Calculated properties

| compound | space group | system | method | result |
|---|---|---|---|---|
| Be2SnPbSb4 | I-4 | - | r2SCAN meta-GGA | heat of formation 0.0 eV per atom |
| ZrPtZn2 | F-43m | (110) surface, 6.7 Å film | r2SCAN meta-GGA | average DOS within approximately ±0.2 eV of the Fermi level 0.712 states/eV per atom |